DFT results

amorphous InGaZnO4, O atom (bonded to 1 In, 1 Ga and 1 Zn; to 1 In, 1 Ga and 2 Zn without the defect; 2.72 Å from the defect) at interstitial H (charge +1; as a hydroxyl; nearest metals Zn at 2.5 Å, In at 2.6 Å, Ga at 3.0 Å, In at 3.0 Å and In at 3.2 Å) by r2SCAN (remark: such values missed their lab check; a learned potential made the glass; includes a lasting rearrangement of the glass) → quadrupole coupling C_Q of ¹⁷O 5.86 MHz, field-gradient asymmetry η 0.38
amorphous mixed oxide of indium, gallium and zinc in the atomic proportions 1:3:2, O atom (bonded to 3 Ga; 3.86 Å from the defect) at interstitial H (charge +1; as a hydroxyl; nearest metals Ga at 2.3 Å, Zn at 2.7 Å, In at 2.7 Å, Ga at 2.9 Å and In at 2.9 Å) by r2SCAN (remark: such values missed their lab check; a learned potential made the glass) → quadrupole coupling C_Q of ¹⁷O 6.54 MHz, field-gradient asymmetry η 0.19